[r2SCAN] amorphous InGaZnO4 (cooled at 3 K/ps), Zn atom (neighbours O at 1.93, 1.97, 2.09 and 2.19 Å; H at 1.82 Å; nearest metal In at 2.95 Å; 1.82 Å from the defect) at interstitial H (charge -1; as H on metal; nearest metals Zn at 1.8 Å, In at 2.0 Å, In at 2.4 Å, Ga at 2.7 Å and Ga at 2.7 Å) (remark: such values missed their lab check; a learned potential made the glass; usually not the lowest form at this charge): ⁶⁷Zn quadrupolar coupling constant C_Q = -14.9 MHz, ηQ = 0.80